{"formula": "tetragonal K₄Li₄SeSTe₂", "sg": "I4mm, tetragonal", "xc": "PBEsol", "⟨ε∞⟩": 4.295, "long-wavelength refractive index n∞ averaged over polarisation directions": 2.073, "optical birefringence (extraordinary minus ordinary)": -0.061}
{"formula": "orthorhombic GaHBr", "sg": "Immm, orthorhombic", "xc": "PBEsol", "⟨ε∞⟩": 4.931, "long-wavelength refractive index n∞ averaged over polarisation directions": 2.221}
{"formula": "rhombohedral LiSnNO", "sg": "R3m, rhombohedral", "xc": "PBEsol", "remark": "doubtful", "⟨ε∞⟩": 5.310, "long-wavelength refractive index n∞ averaged over polarisation directions": 2.304}
{"formula": "Hf2ZrPbO8", "sg": "I-4", "xc": "r2SCAN", "⟨ε∞⟩": 5.319, "long-wavelength refractive index n∞ averaged over polarisation directions": 2.306, "optical birefringence (extraordinary minus ordinary)": -0.145}
{"formula": "monoclinic Rb₂TlInO₄", "sg": "P2/m, monoclinic", "case": "(010) in-plane biaxial strain of +2%, no out-of-plane cell relaxation", "xc": "PBEsol", "remark": "doubtful", "⟨ε∞⟩": 4.730, "long-wavelength refractive index n∞ averaged over polarisation directions": 2.175}
{"formula": "ZrPbO4", "sg": "Cmmm", "xc": "PBEsol", "remark": "doubtful", "⟨ε∞⟩": 5.964, "long-wavelength refractive index n∞ averaged over polarisation directions": 2.442}
{"formula": "tetragonal Rb₂MgGeTe₄", "sg": "I4̄2m, tetragonal", "case": "biaxial ε∥ = +1.6%, (100) plane", "xc": "PBEsol", "remark": "doubtful", "⟨ε∞⟩": 6.876, "long-wavelength refractive index n∞ averaged over polarisation directions": 2.622}
{"formula": "orthorhombic SbPO₄", "sg": "Cmcm, orthorhombic", "xc": "PBEsol", "⟨ε∞⟩": 4.129, "long-wavelength refractive index n∞ averaged over polarisation directions": 2.032}
{"formula": "layered LiNbO₂", "case": "-3% uniaxial strain parallel to [112̄0]", "xc": "AM05", "⟨ε∞⟩": 8.442, "long-wavelength refractive index n∞ averaged over polarisation directions": 2.905}
{"formula": "monoclinic AlGaS₂Te", "sg": "Cc, monoclinic", "xc": "PBEsol", "⟨ε∞⟩": 6.439, "long-wavelength refractive index n∞ averaged over polarisation directions": 2.538}
{"formula": "Zn4Al3GaAs4O4", "sg": "P1", "xc": "PBEsol", "remark": "doubtful", "⟨ε∞⟩": 9.730, "long-wavelength refractive index n∞ averaged over polarisation directions": 3.119}
{"formula": "trigonal MgCdSSe", "sg": "P3m1, trigonal", "case": "(0001) in-plane biaxial strain of +3%, no out-of-plane cell relaxation", "xc": "PBEsol", "remark": "doubtful", "⟨ε∞⟩": 5.552, "long-wavelength refractive index n∞ averaged over polarisation directions": 2.356}
{"formula": "Mg2CdZnO4", "sg": "P-4m2", "xc": "r2SCAN+D3(BJ)-ATM", "⟨ε∞⟩": 3.693, "long-wavelength refractive index n∞ averaged over polarisation directions": 1.922}
{"formula": "rhombohedral K₆Au₂Se₃S", "sg": "R3, rhombohedral", "xc": "r2SCAN", "⟨ε∞⟩": 3.491, "long-wavelength refractive index n∞ averaged over polarisation directions": 1.868, "optical birefringence (extraordinary minus ordinary)": 0.360}
{"formula": "orthorhombic Al₂BiSbO₈", "sg": "Cmmm, orthorhombic", "xc": "LDA", "remark": "doubtful", "⟨ε∞⟩": 5.084, "long-wavelength refractive index n∞ averaged over polarisation directions": 2.255}
{"formula": "tetragonal Ga₂TeS₂", "sg": "I4₁md, tetragonal", "xc": "PBEsol", "⟨ε∞⟩": 6.819, "long-wavelength refractive index n∞ averaged over polarisation directions": 2.611, "optical birefringence (extraordinary minus ordinary)": -0.093}